* In3AlGa2As3Sb3 in #157: PBEsol bulk modulus 54 GPa
* CrRh2(001) surface in #139, 11.0 Å slab: PBEsol density of states within about 0.2 eV of the Fermi level 1.209 states/eV per atom
* La3Cu4Al4 in #121, gold substituting for copper (Au_Cu), 1 in every 12 substituted: HSE06 density of states within about 0.4 eV of the Fermi level 0.431 states/eV per atom
* MnBiO4(010) surface in #65, 13.5 Å slab: r2SCAN+rVV10 density of states within about 0.2 eV of the Fermi level 0.159 states/eV per atom, spin polarisation near the Fermi level 94.06 %, largest spin moment on one atom 3.128 μB
* Ni5Ge(110) surface in #67, 8.1 Å slab: PBEsol net magnetic moment 0.19 μB per atom
* TiWCr2N2 in P4mm, (110) surface, 6.2 Å film: LDA (remark: doubtful: it includes the strain energy of another functional's geometry) surface energy 2.48 J/m²
* Hf4Zr2C3O2 in #5: MACE-MPA-0 (machine-learned potential) bulk modulus 199 GPa
* IrGe2 in Fm-3m, (110) surface, 8.4 Å film: PBEsol density of states within about 0.2 eV of the Fermi level 0.514 states/eV per atom